## fluorinated α-Al2O3(0001), with 15.3 F per nm², ligand transfer F* + Ga(CH3)3 → CH3* + GaF(CH3)2, which hands CH3 to a top Al atom (originally bonded to 3 O and 3 F), 1.37 nm² cell
ωB97M-V//r2SCAN+rVV10 results
remark: r2SCAN+rVV10 missed its lab check on barriers
forward activation barrier starting from the adsorbed reactant: 1.62 eV
energy of the transition state relative to the isolated reactants: 1.20 eV

## Si3Ge:P (host space group P-4m2, [P] = 2.5×10²⁰ cm⁻³, 0.694% of Si sites), ordered alloy, periodic array of neutral dopants, site beside 4 Si, at the undoped r2SCAN lattice, site symmetry -42m
r²SCAN results
remark: the same calculation in HSE06 missed its lab check; another form is close in energy, and other methods may prefer it
spin-orbit-induced relative change in m*_opt of the undoped host at equivalent rigid-band electron doping: 0.0 %

## cubic Pt [Fm-3m, #225], isolated [100] nanowire with a diameter of 1.25 nm, made, 32-atom repeat unit, axial transport at 300 K
RPBE on rescaled PBEsol geometries results
remark: not checked against measurements
ballistic Landauer conductance: 20.7 G₀
ballistic conductance per unit cross-sectional area: 1.26 ×10¹⁵ S/m²
conductance per unit cross section relative to bulk in the ballistic limit: 0.612
ratio of electrical conductivity to that of the bulk for a common constant relaxation time: 0.292

## single Cs adatom on a free-standing pristine 1H-NbS2 monolayer, at its final position after adsorption
rev-vdW-DF2 results
Cs Bader charge: 0.88 e
atomic moment of cesium by Hirshfeld analysis: 0.00 Bohr magnetons
total magnetic moment: 0 Bohr magnetons
shortest Cs–S interatomic distance: 3.35 Å

## an O vacancy near the interface of amorphous Al2O3 on β-Ga2O3(-201), 0.7 Å into the amorphous Al2O3 from interface 2, at a site bonded to 2 Al + 2 Ga
r²SCAN results
remark: one site in one model; a lower structure may be missing; the same calculation in HSE06 missed its lab check
(+2/0) charge transition level above the VBM of β-Ga2O3: 2.87 eV

## amorphous oxide with a metal composition of In:Ga:Zn = 3:1:2, In atom (bonded to 5 O; 3.54 Å from the defect) at interstitial H (charge -1; as H on metal; nearest metals Ga at 1.6 Å, In at 2.2 Å, Zn at 3.2 Å, Zn at 3.3 Å and Zn at 3.3 Å)
LAK on r2SCAN geometries results
remark: such values missed their lab check, which had only other elements; a learned potential made the glass; usually not the lowest form at this charge; the sign means little, as η is near 1
indium-115 quadrupolar coupling C_Q: -194 MHz

## gas-phase electron-impact dissociative ionization AsH2 + e⁻ → H⁺ + AsH + 2e⁻
CCSD(T)//ωB97X-D3(BJ) results
remark: not checked against measurements
thermochemical threshold at 0 K: 16.50 eV

## Rh4Al13 [C2/m]
rev-vdW-DF2 results
top of the phonon spectrum, neglecting LO/TO splitting: 446 cm⁻¹
zero-point vibrational energy (ZPVE): 0.041 eV per atom
molar vibrational entropy at 298 K (per mole of formula units): 470.7 J/(mol K)